DFT results

Q: What does r2SCAN on HSE06 geometries give for a N-site vacancy in gallium nitride (charge +2, spin 1/2, about C3v symmetry, nucleus: Ga with 4 N at 1.94 to 1.95 Å, 3.25 Å from the atom with the most spin) (remark: this charge is never the stable one; rough, as it's sensitive to the k-mesh; the isotropic part lacks core polarization; in a test radical the isotropic part was over 25% off the all-electron value)?
A: The isotropic ⁶⁹Ga hyperfine coupling a is 24.8 MHz and the axial ⁶⁹Ga hyperfine coupling b (A∥ = a + 2b) is 0.86 MHz.

Q: What does r2SCAN on HSE06 geometries give for a complex of a F atom occupying an O lattice site and a C atom occupying an O lattice site in beta-gallium oxide in #12 (charge 0, spin 1/2, on the O site with 3 Ga at a mean 1.91 Å and the O site with 3 Ga at a mean 1.87 Å, about C1 symmetry, nucleus: Ga with 1 C at 1.88 Å and 3 O at 1.92 to 1.99 Å, 1.88 Å from the atom with the most spin) (remark: this charge is never the stable one; the isotropic part lacks core polarization; in a test radical the isotropic part was over 25% off the all-electron value)?
A: The isotropic ⁶⁹Ga hyperfine coupling a is -262 MHz and the axial ⁶⁹Ga hyperfine coupling b (A∥ = a + 2b) is 7.62 MHz.

Task: estimate the r2SCAN on HSE06 geometries result for a complex of a Ga-site vacancy and an O atom occupying an As lattice site in gallium arsenide (charge -1, spin 1/2, about Cs symmetry, nucleus: Ga with 4 As at 2.43 to 2.48 Å, 2.43 Å from the atom with the most spin, mean of 2 alike) (remark: rough, as it's sensitive to the k-mesh; the isotropic part lacks core polarization; in a test radical the isotropic part was over 25% off the all-electron value).
Answer: isotropic ⁶⁹Ga hyperfine coupling a -24.9 MHz and axial ⁶⁹Ga hyperfine coupling b (A∥ = a + 2b) 1.91 MHz

Q: What does DD-PBE0 on HSE06 geometries give for a complex of an In-site vacancy and a Hf atom occupying an In lattice site in monoclinic IGZO in #10 (Ga and Zn ordered in rows, charge -1, spin 1/2, on the In site with 6 O at a mean 2.19 Å and the In site with 6 O at a mean 2.19 Å, about C1 symmetry, nucleus: Ga with 5 O at 1.87 to 2.17 Å, 4.8 Å from the atom with the most spin) (remark: the isotropic part lacks core polarization)?
A: The isotropic ⁶⁹Ga hyperfine coupling a is -3.06 MHz and the axial ⁶⁹Ga hyperfine coupling b (A∥ = a + 2b) is 0.21 MHz.

Q: What does PBEsol on HSE06 geometries give for a complex of a P-site vacancy and a Ga-site vacancy in gallium phosphide (charge +2, spin 1, about Cs symmetry, nucleus: Ga with 4 P at 2.35 to 2.37 Å, 2.35 Å from the atom with the most spin) (remark: the isotropic part lacks core polarization)?
A: The isotropic ⁶⁹Ga hyperfine coupling a is -15.1 MHz and the axial ⁶⁹Ga hyperfine coupling b (A∥ = a + 2b) is 1.09 MHz.